Calculated properties

Within PBE, a neutral As interstitial in Ga2AsSb [P3m1] (36-atom cell, from the pure elements) (remark: doubtful: it includes the strain energy of another functional's geometry) is found to have a formation enthalpy of 2.4 eV.
A two-dimensional crystal of GeBiSbTe4 [R3m, #160] (1-layer slab) was studied in r2SCAN+rVV10 (remark: doubtful), where its ionization potential equals 4.6 eV.
P_As in B3 aluminium arsenide (1-in-16 replacement) was studied in PBE, where its unit-cell edge length a equals 5.719 angstrom, its mean distance between the dopant and its 4 nearest neighbours equals 2.408 angstrom and its volume change per atom equals -0.771 %.
Within PBEsol, a (111)-oriented antifluorite dipotassium sulfide surface (film 8.5 angstroms in thickness) is found to have a calculated minimum direct band gap of 2.234 eV.
Ba2SrCaTi4O12 [I4/mmm, #139] was studied in rigid-ion Morse (force field), where its G_VRH equals 88.42 GPa, its polycrystalline Young's modulus (Hill) equals 225.5 GPa, its highest Γ-point phonon frequency of the simulation cell equals 736.0 cm-1, its Poisson's ratio (Voigt–Reuss–Hill average) equals 0.275, its speed of sound (longitudinal, polycrystalline) equals 7.324 km s⁻¹ and its transverse sound velocity vt of the polycrystalline aggregate equals 4.080 km s⁻¹.
Within PBE, the (11-20) surface of CaHfNP [R3m] (5.3 Å film) is found to have a calculated minimum direct band gap of 1.328 eV.
Within SevenNet-0 (machine-learned potential), Al substituting for Sn in SnGeO4 [P-421m] (1 in 4) is found to have a ΔE_sub of -2.1 eV.
A neutral Pt-on-Se antisite (site 2 of 4) in Pt5S2Se8 [P-3m1] (45-atom cell, from the pure elements) was studied in PET-MAD-S 1.6 (machine-learned potential) (remark: doubtful: it includes the strain energy of another functional's geometry), where its formation enthalpy equals 1.2 eV.
Within PBE+D3(BJ), W2MoS5Te [Cm, #8] is found to have a calculated minimum direct band gap of 1.482 eV.
Within PBEsol, Pt6Ge2Si [P-6, #174] is found to have a mean density of states in a window of roughly ±0.4 eV centred on EF of 0.211 states/eV per atom.
a (100)-oriented Pd2GeSi surface [Pmn2_1, #31] (film 8.7 angstroms in thickness) was studied in PBEsol (remark: doubtful: it includes the strain energy of another functional's geometry), where its surface energy γ equals 1.4 J/m2.
a (110)-oriented TiAgAl2 surface [P4/mmm, #123] (film 10.2 angstroms in thickness) was studied in PBE, where its workfunction equals 4.3 eV.
A two-dimensional crystal of SnPtS2Se2 [P2/m, #10] (3 ML) was studied in r2SCAN+D3(BJ), where its average electron effective mass equals 0.57 m_e.
A two-dimensional crystal of VMo2ReS8 was studied in rev-vdW-DF2, where its mixing energy relative to isostructural Mo3ReS8 and V3ReS8 sheets equals -73.11 meV per atom.
Within PBE+D3(BJ), a two-dimensional crystal of In3GaSe4 [P2_1/m, #11] (2 ML) is found to have a cleaving energy of 0.3 J/m2.
Within r2SCAN, MgGe2O5 [P-1, #2] is found to have an average electron effective mass of 0.33 m_e.
Within PBEsol, a (11-20)-oriented TaNbC2 surface [P-6m2, #187] (film 5.5 angstroms in thickness) is found to have a mean density of states in a window of roughly ±0.2 eV centred on EF of 0.268 states/eV per atom.
Within PBEsol, V_Si^{0} in WMoCSi [P3m1, #156] (36 atoms per supercell) is found to have a mean density of states in a window of roughly ±0.4 eV centred on EF of 0.499 states/eV per atom.
Ga_As^{0} in gallium(III) arsenide [P3m1, #156] (36-atom cell, Ga-rich growth conditions) was studied in revPBE+D3(BJ) (remark: doubtful: it includes the strain energy of another functional's geometry), where its formation enthalpy equals 1.2 eV.
V_As^{0} (site 1 of 2) in Al4As2SbP [R3m, #160] (32-atom cell, chemical potentials of the pure elements) was studied in PBEsol (remark: doubtful: it includes the strain energy of another functional's geometry), where its formation enthalpy equals 3.5 eV.
Within SevenNet-0 (machine-learned potential), a (010)-oriented ScAlN2 surface [C2/m, #12] (film 4.5 angstroms in thickness) is found to have a surface energy γ of 2.7 J/m2.
InGaNAs [R3m, #160] was studied in PET-OMat-S (machine-learned potential), where its enthalpy of formation equals -0.1 eV atom⁻¹.
Within BLYP, the (11-20) surface of YAlN2 [R-3m] (9.6 Å film) is found to have a calculated minimum direct band gap of 1.516 eV.
a (110)-oriented CsCl-type CoFe surface (film 7.9 angstroms in thickness) was studied in vdW-DF, where its workfunction equals 4.4 eV.